Task: estimate the r2SCAN result for ZnCd2Hg3S3Te3 (Cm) (-1% biaxial strain in the (001) plane).
Answer: strain energy 1.572 meV/atom and mean biaxial stress (tension positive) -0.867 GPa

Q: What does r2SCAN give for a sheet of GaSe (+1.5% uniaxial strain along a shortest lattice vector)?
A: The strain energy is 1.506 meV/atom, the uniaxial stress (tension positive) is 1.107 N/m and the hole effective mass (harmonic mean over directions) is 2.698 mₑ.

Task: estimate the PW91 result for trigonal In6P3As2Sb (P3m1) ((0001) plane strained biaxially by -0.5%).
Answer: strain energy 0.409 meV/atom and mean biaxial stress (tension positive) -0.567 GPa

Q: What does GFN1-xTB (tight binding) give for a two-dimensional (2D) nanosheet of WSSe (biaxially strained in plane by +1%)?
A: The strain energy is 2.420 meV/atom and the average in-plane stress (tensile positive) is 1.249 N/m.

Q: What does MEAM (force field) give for CoCu (P3m1) (-1.5% biaxial strain in the (0001) plane)?
A: The strain energy is 5.315 meV/atom and the mean biaxial stress (tension positive) is -5.112 GPa.

Q: What does revPBE+D3(BJ) give for Al3GaAs4 (P-43m) (-2.25% biaxial strain in the (111) plane)?
A: The strain energy is 11.21 meV/atom and the mean biaxial stress (tension positive) is -4.071 GPa.

Task: estimate the revPBE result for TiW (Cmmm) (-2% biaxial strain in the (001) plane) (remark: doubtful).
Answer: strain energy 13.04 meV/atom

Task: estimate the optB88-vdW result for 2H-WSe2 (P63/mmc) (+2% biaxial strain in the (0001) plane, other dimensions held).
Answer: strain energy 11.22 meV/atom and mean biaxial stress (tension positive) 4.049 GPa